Computed values

Q: What does DFT (r2SCAN) give for zinc- and silicon-codoped wurtzite AlN, with 16.7% and 16.7% of cation sites occupied, respectively ((0001) film at 0% biaxial strain, one quasi-random Al32Zn8Si8N48 cell) (remark: not checked against measurements)?
A: The static dielectric constant perpendicular to c at fixed strain is 8.56 and the c-axis static dielectric constant, strain-clamped is 9.73.

Task: estimate the DFT-LDA result for Gd-substituted wurtzite GaN (8.33% cation-site substitution) ((0001) film at -3% biaxial strain, one quasi-random Ga44Gd4N48 cell) (remark: not checked against measurements).
Answer: static dielectric constant perpendicular to c at fixed strain 9.86 and c-axis static dielectric constant, strain-clamped 11.23

Task: estimate the DFT (PBEsol) result for wurtzite GaN with In on 33.3% of the cation sites ((0001) film at -2% biaxial strain, one quasi-random Ga32In16N48 cell) (remark: not checked against measurements).
Answer: static dielectric constant perpendicular to c at fixed strain 10.99 and c-axis static dielectric constant, strain-clamped 12.41

Task: estimate the DFT (PBEsol) result for wurtzite GaN with Sc on 41.7% of the cation sites ((0001) film at -1% biaxial strain, one quasi-random Ga28Sc20N48 cell) (remark: not checked against measurements).
Answer: static dielectric constant perpendicular to c at fixed strain 11.32 and c-axis static dielectric constant, strain-clamped 13.78

Task: estimate the DFT (PBEsol) result for Gd-substituted wurtzite Al0.83Sc0.17N (2.08% cation-site substitution) (stress-free, one quasi-random Al39Sc8GdN48 cell).
Answer: static dielectric constant perpendicular to c at fixed strain 9.36 and c-axis static dielectric constant, strain-clamped 11.78

Task: estimate the r2SCAN+rVV10 result for magnesium- and titanium-codoped wurtzite Al0.67Sc0.33N, with 8.33% and 8.33% of cation sites occupied, respectively (stress-free, one quasi-random Al24Sc16Ti4Mg4N48 cell).
Answer: static dielectric constant perpendicular to c at fixed strain 10.11 and c-axis static dielectric constant, strain-clamped 15.74

Task: estimate the r2SCAN+rVV10 result for wurtzite AlN with Hf on 6.25% of the cation sites and compensating vacancies on 2.08% of the cation sites (stress-free, one quasi-random Al44Hf3N48 cell).
Answer: static dielectric constant perpendicular to c at fixed strain 8.25 and c-axis static dielectric constant, strain-clamped 10.02

Q: What does DFT (PBEsol) give for wz-GaN containing compensating V_cation (2.08% of cation sites) and V_N (2.08% of N sites) (stress-free, Ga47N47 cell) (remark: the gap is narrow, which makes responses unsure)?
A: The static dielectric constant perpendicular to c at fixed strain is 10.56 and the c-axis static dielectric constant, strain-clamped is 11.73.

Task: estimate the r2SCAN+rVV10 result for Lu-substituted wurtzite Al0.83Sc0.17N (4.17% cation-site substitution) (stress-free, one quasi-random Al38Sc8Lu2N48 cell).
Answer: static dielectric constant perpendicular to c at fixed strain 8.84 and c-axis static dielectric constant, strain-clamped 11.13

Task: estimate the r2SCAN+rVV10 result for wurtzite AlN with Ca on 16.7% of the cation sites and Ti on 16.7% of the cation sites ((0001) film at -1% biaxial strain, one quasi-random Al32Ca8Ti8N48 cell) (remark: not checked against measurements).
Answer: static dielectric constant perpendicular to c at fixed strain 10.02 and c-axis static dielectric constant, strain-clamped 12.43

Task: estimate the DFT (PBEsol) result for hexagonal wurtzite Al0.75Sc0.25N with 8.33% anion-site As doping (stress-free, one quasi-random Al36Sc12N44As4 cell).
Answer: static dielectric constant perpendicular to c at fixed strain 11.25 and c-axis static dielectric constant, strain-clamped 16.35

Task: estimate the DFT-LDA result for wurtzite GaN with Mg on 18.8% of the cation sites and compensating vacancies on 6.25% of the N sites (stress-free, one quasi-random Ga39Mg9N45 cell) (remark: not checked against measurements).
Answer: static dielectric constant perpendicular to c at fixed strain 10.17 and c-axis static dielectric constant, strain-clamped 11.16

Q: What does hybrid DFT (HSE06) give for wurtzite AlN carrying Hf on the cation sublattice at 2.08% site occupancy and C on the anion sublattice at 2.08% site occupancy (stress-free, one quasi-random Al47HfCN47 cell)?
A: The static dielectric constant perpendicular to c at fixed strain is 7.92 and the c-axis static dielectric constant, strain-clamped is 10.15.

Q: What does DFT (r2SCAN) give for Ca-substituted wurtzite ZnS (16.7% cation-site substitution) (stress-free, one quasi-random Zn40Ca8S48 cell) (remark: not checked against measurements)?
A: The static dielectric constant perpendicular to c at fixed strain is 8.41, the c-axis static dielectric constant, strain-clamped is 9.48, the ordinary component of the high-frequency dielectric tensor, E ⊥ c is 5.08 and the εzz^∞ (z ∥ c) is 5.16.

Task: estimate the DFT (r2SCAN) result for Si-substituted wurtzite Al0.67Sc0.33N (cation-site fraction 6.25%) with compensating cation vacancies (cation-site fraction 2.08%) (stress-free, one quasi-random Al28Sc16Si3N48 cell).
Answer: static dielectric constant perpendicular to c at fixed strain 9.76 and c-axis static dielectric constant, strain-clamped 13.08

Task: estimate the DFT (PBEsol) result for wurtzite GaN with La on 4.17% of the cation sites (stress-free, one quasi-random Ga46La2N48 cell) (remark: not checked against measurements).
Answer: static dielectric constant perpendicular to c at fixed strain 10.95 and c-axis static dielectric constant, strain-clamped 12.16